First-principles data

## Nb3B2 [P4/mbm], Lu substituting for Nb (6-fold site), 8.33% Lu
PBEsol results
density of states N(E) averaged over approximately E$_F$ ± 0.4 eV: 0.392 states/eV per atom

## (100)-oriented Br$_5$Cs$_2$FRe surface [I4mm, No. 107], 7.5 Å film
PBEsol results
remark: not the ground state
ionization energy: 5.27 eV

## (010)-oriented HgSSe$_2$Zn$_2$ surface [Cm, No. 8], 6.0 Å film
HISS results
CBM depth below vacuum: 3.73 eV

## (010)-oriented BiCuO$_2$ surface [C2/m, No. 12], 5.4 Å film
AM05 results
remark: doubtful: it includes the strain energy of another functional's geometry
surface energy: 0.55 J m-2

## (010)-oriented double perovskite AlCa$_2$NbO$_6$ surface, 8.1 Å film
r2SCAN results
ionization energy: 6.10 eV

## Sr2HfTe4 [Pbam], (010) surface, 19.7 Å film
N12-SX results
calculated electronic band gap: 1.30 eV

## diindium pentatelluride (In$_2$Te$_5$) [C2/m, No. 12], sheet, 4 layers
rVV10 results
ionization energy: 5.06 eV

## (010)-oriented ordered CaS$_{0.8}$Se$_{0.2}$ surface [C2/m, No. 12], 8.0 Å film
PBEsol results
CBM depth below vacuum: 2.37 eV

## stannite Cu$_2$HgSe$_4$Sn [I-42m, No. 121], Pb substitutional on Cu (Pb$_{\mathrm{Cu}}$), 1 in 8
PBEsol results
substitution energy E$_{sub}$: 0.79 eV

## (10-10)-oriented IrPdRh surface [P-3m1, No. 164], 4.7 Å film
HSE03 results
remark: doubtful: it includes the strain energy of another functional's geometry
surface energy: 2.28 J m-2

## Mo2RuCu [P4mm], (110) surface, 6.7 Å film
SOGGA results
density of states N(E) averaged over approximately E$_F$ ± 0.2 eV: 1.164 states/eV per atom

## CaF$_6$In, (001) film, about 13 Å thick, with Cl for the outermost F
LDA results
density of states N(E) averaged over approximately E$_F$ ± 0.2 eV: 1.860 states/eV per atom

## ordered Cs$_{0.5}$Rb$_{0.5}$SnBi [Cm, No. 8]
PBEsol results
E$_{mix}$ (ref. CsSnBi and RbSnBi, both P63mc): 0.617 meV atom⁻¹

## (110)-oriented Pt$_3$RuY$_4$ surface [P4/mmm, No. 123], 9.7 Å film
HSE06 results
remark: doubtful: it includes the strain energy of another functional's geometry
surface energy: 1.28 J m-2

## Ba3HfSn2O9 [P-3m1]
MS1 results
calculated width of the largest electronic gap close to E$_F$: 3.148 eV
calculated HOMO-LUMO gap: 3.148 eV

## C$_3$PZr$_4$ [R-3m, No. 166]
r2SCAN results
cell length a: 3.408 angstrom
c-axis lattice parameter: 34.27 angstrom
volumetric mass density: 6.240 g/cc
average nearest-neighbor distance: 2.372 angstrom
minimum distance between any two atoms: 2.311 angstrom